{"compound": "gallium aluminum oxide (GaAlO3)", "space_group": "R32, #155", "method": "DFT-r2SCAN", "volume [Å³/atom]": 9.1}
{"compound": "potassium sodium selenide (KNaSe)", "space_group": "F-43m, #216", "system": "in the unit cell of RbNaSe", "method": "GW (G0W0@LDA)", "theoretical smallest direct gap [eV]": 3.046}